Simulation summary

With r2SCAN, we obtain for an O atom (bonded to 2 In, 1 Ga and 1 Zn at 1.84 to 2.32 Å) in InGaZnO4 quenched into the amorphous state at 270 K ps⁻¹ (defect-free, melt-quenched sample 2) (remark: such values missed their lab check; a learned potential made the glass; the sign means little, as η is near 1) an electric quadrupole coupling constant C_Q of the O-17 nucleus of 3.56 MHz and an electric-field-gradient (EFG) asymmetry η of 0.92.